CCSD(T)//ωB97X-D3(BJ) run on gaseous Si(SiH3)Cl3, name: trichloro(silyl)silane (remark: not checked against measurements) finished: adiabatic electron affinity = 0.52 eV, anion vertical detachment energy = 2.73 eV
ωB97M-V//ωB97X-D3(BJ) run on gaseous Co(NH3), name: amminecobalt (remark: not checked against measurements; a ground state's spin is unsure) finished: adiabatic electron affinity (the anion is in loosely held pieces) = 0.35 eV
ωB97M-V//ωB97X-D3(BJ) run on gaseous PCl(OiPr), name: chloro(isopropoxo)phosphorus (remark: not checked against measurements) finished: adiabatic electron affinity = 1.11 eV
r2SCAN-D4//ωB97X-D3(BJ) run on gaseous TeO2Cl2, name: dichlorodioxotellurium (remark: this method's mean absolute error is over its lab check's limit) finished: adiabatic electron affinity = 3.58 eV